DFT results

The (100) surface of CoPdGe (P4/nmm) (5.4 Å film) was studied in PBEsol, where its net magnetization equals 0.30 μ_B/atom.

Within MACE-MPA-0 (machine-learned potential), Sr_La in NbLaO₄ (I4₁/a, tetragonal) (1-in-4 replacement) is found to have a substitution energy of 2.86 eV.

The (110) surface of Li3Cl2I (I4/mmm) (13.7 Å film) was studied in MACE-MPA-0 (machine-learned potential), where its surface formation energy equals 0.04 J/m^2.

Within PBEsol, GaInP₂ (R-3m, rhombohedral) is found to have an electronic DOS in a window of about ±0.4 eV centered on the Fermi energy of 0.486 states/eV per atom.

Within PBEsol, the (010) surface of CGeSi4 (Imm2) (5.4 Å film) is found to have a surface formation energy of 1.25 J/m^2.

Within r²SCAN, Cd_Al (next to 4 P) in Al₂In₂P₃As (Pmm2, orthorhombic) (1-in-8 replacement) is found to have a theoretical widest gap in the density of states around EF of 1.744 eV and a theoretical highest occupied to lowest unoccupied eigenvalue gap of 0.000 eV.

Within PBEsol, O_N (site 4 of 4) in Ge₂HfN₄ (Cc, monoclinic) (1-in-16 replacement) is found to have an a of 6.437 angstrom, a lattice parameter b of 9.897 angstrom, a unit cell dimension c of 5.904 angstrom, an average distance from the dopant site to its 3 nearest neighbors of 2.065 angstrom and a ΔV_atom/V_atom of 2.242 %.

Ti₂Cl₃I₃ (Pm, monoclinic) was studied in PBE+D2 (remark: doubtful), where its spin polarization near the Fermi level equals 16.59 %.

A (001)-oriented film of LuN (≈10 Å thick, Lu → La substitution at the outermost Lu sites) was studied in r²SCAN, where its work function equals 1.65 eV.

The (0001) surface of LiZn3 (P63/mmc) (6.4 Å film) was studied in PBEsol, where its electronic DOS in a window of about ±0.2 eV centered on the Fermi energy equals 0.379 states/eV per atom.

A (11-20) slab of WHfN₂ (P-6m2, hexagonal) (5.9 Å thick) was studied in r²SCAN, where its electronic DOS in a window of about ±0.2 eV centered on the Fermi energy equals 0.670 states/eV per atom.

Within LDA, a 2D sheet of Bi₂PbTe₄ (R3m, rhombohedral) (layer count 1) (remark: doubtful) is found to have an electron affinity (EA) of 5.63 eV.

Within HSE06@PBE, a 2D sheet of Ga₂Te₂ClI (P2/m, monoclinic) (layer count 1) (remark: doubtful) is found to have an ionization energy of 6.62 eV.

BiBr₃ (P-31m, trigonal) was studied in PBE+D3(BJ), where its effective mass of electrons equals 0.50 m_0.

Within PET-OMat-S (machine-learned potential), a neutral Nb interstitial in Nb2C (Pnma) (24-atom cell, C-rich) is found to have an energy of formation of 7.13 eV.

Within r²SCAN, Co4HfZrSi4 (Cmmm) (remark: doubtful: it includes the strain energy of another functional's geometry) is found to have a ΔEf of -0.74 eV atom⁻¹.